DFT results

| formula | space group | system | method | harmonic isotopic shift Δν of the doubly labelled ¹³C₂ defect relative to the ¹²C₂ defect [cm-1] |
|---|---|---|---|---|
| C | Fd-3m | interstitial C next to interstitial C, charge -1, C1 symmetry, local vibrational mode: the 6th highest of 9 found about its light atoms | r2SCAN | -2.5 |